We ran r²SCAN+rVV10 on the reaction O-Zr(NMe2)2(OH)* + H2O → O-Zr(NMe2)(OH)2* + HNMe2 (co-reactant's ligand exchange; following O-H* + Zr(NMe2)4 → O-Zr(NMe2)3* + HNMe2 and then O-Zr(NMe2)3* + H2O → O-Zr(NMe2)2(OH)* + HNMe2; the grafted Zr is bonded to one O and one OH of the surface) on α-cristobalite SiO2(101) with a single-silanol surface concentration of 4.9 × 10¹⁴ cm⁻² (simulation cell of area 1.63 nm²) (remark: this method missed its lab check on barriers; a barrierless path may exist; a lower path may exist) and found that its Ea (from the adsorbed state) is 0.40 eV, its energy of the transition state with respect to the infinitely separated reactants is -0.45 eV, its backward activation energy from the adsorbed product complex is 0.89 eV and its overall activation energy (maximum energy increase from any state to any later state, including desorption) is 0.96 eV.